Q: What does r²SCAN+rVV10 on rescaled rev-vdW-DF2 geometries give for substitutional Mg on one Al site 2.9 Å below the Al-terminated NiAl(100) surface (remark: the same calculation in rev-vdW-DF2 missed its lab check on pure metals)?
A: The segregation energy ΔE_seg referenced to a like site 5.7 Å beneath the surface (negative values favour this site) is -0.21 eV.

Q: What does PBEsol on rescaled r²SCAN geometries (VASP) give for Cu occupying an interstitial site at a (4,1) stacking fault lying in the (0001) plane of hexagonal carborundum (SiC) (P63mc) (4H, Zhdanov sequence towards the Si face, q = +1) (remark: not checked against measurements; uncertain by about 0.005 eV from the potential step across the fault)?
A: The segregation energy at the lowest site near the fault centre, negative if bound, from the lower-energy side of the polar fault is 0.005 eV.